Calculated properties

ZrCoPt2 (space group I4/mmm, tetragonal), neutral Zr on the Pt site, periodic cell with 36 atoms / DFT-PBEsol / density of electronic states g(E) within roughly 0.4 eV on either side of the Fermi level: 0.754 states/eV per atom / spin polarisation of the electronic states near the Fermi level: -45.54 % / total magnetic moment per cell: 9.977 μB / highest spin moment of any atom: 1.312 μB
ScAgSn2Se4 (space group P2/m, monoclinic), Co replacing Ag, sublattice concentration 1/4 / r²SCAN+rVV10 / total magnetic moment per cell: 2 μB / highest spin moment of any atom: 1.913 μB
Ti2TaGe (space group P4/mmm, tetragonal) / DFT-r2SCAN / cell length a: 3.342 Å / cell parameter along the c axis: 5.854 Å
Ge7SSe2Te4 (space group Cm, monoclinic), neutral Ge on the Se site (3-fold site), periodic cell with 42 atoms / DFT-r2SCAN (remark: doubtful) / calculated ε(lowest unoccupied) − ε(highest occupied): 0.115 eV
RuFeAl2 (space group Fm-3m, cubic), Pb replacing Al, sublattice concentration 1/16 / AM05 (remark: doubtful: it includes the strain energy of another functional's geometry) / ΔE_sub: 3.39 eV
Mg2SnSiN4 (space group P2_1, monoclinic), neutral Mg-site vacancy (site 2 of 2), periodic cell with 32 atoms / DFT (LDA) / total magnetic moment per cell: 2 μB / highest spin moment of any atom: 0.653 μB
ScNi2Ga (space group Fm-3m), (110) surface, 6.3 Å film / DFT-PBEsol / vacuum work function: 4.07 eV
MnIr3 (space group P6_3/mmc, hexagonal) / DFT-r2SCAN (remark: not the ground state) / shear sound speed (polycrystalline): 2.542 km s⁻¹ / Debye temperature Θ_D from the average sound velocity: 351.2 K
Mg3Zn5O8 (space group Pm) / DFT (LDA) (remark: doubtful: it includes the strain energy of another functional's geometry) / formation energy per atom: -2.21 eV/atom
In2GaAsSb2 (space group I-4m2, tetragonal), (1 0 0) slab, thickness t = 8.8 Å / mBEEF (remark: doubtful: it includes the strain energy of another functional's geometry) / surface energy γ: 0.47 J m-2
Sr4Ir3PtSi4 (space group I-42m, tetragonal) / DFT-r2SCAN / formation energy per atom: -0.83 eV/atom
Na2CdGeSe4 (space group I-4, tetragonal), Sb replacing Ge, sublattice concentration 1/4 / DD-r²SCANH (remark: doubtful) / calculated maximum gap around the Fermi energy: 1.196 eV
Pu3Al (space group P4mm, tetragonal), neutral Pu-site vacancy (4-fold site), periodic cell with 32 atoms / DFT-PBEsol / density of electronic states g(E) within roughly 0.4 eV on either side of the Fermi level: 2.467 states/eV per atom / spin polarisation of the electronic states near the Fermi level: 2.97 % / total magnetic moment per cell: 6.269 μB / highest spin moment of any atom: 4.317 μB
HfGeO4 (hafnium germanate) (space group C2/c, monoclinic), P replacing O, sublattice concentration 1/16 / DFT-r2SCAN (remark: doubtful) / ΔE_sub: 7.70 eV
Ag2CdSiS3Te (space group Cm), (010) surface, 11.8 Å film / DFT-r2SCAN / surface energy γ: 0.36 J m-2
perovskite YTiO3, Mg replacing Y, sublattice concentration 1/8 / DFT-PBEsol / ΔE_sub: 1.53 eV